HSE06 gives Mn2IBr2F [P3m1] a theoretical band gap of 2.6 eV. r2SCAN+rVV10 predicts that Cs2KTlBi2 [Ibam] has a theoretical band gap of 0.4 eV.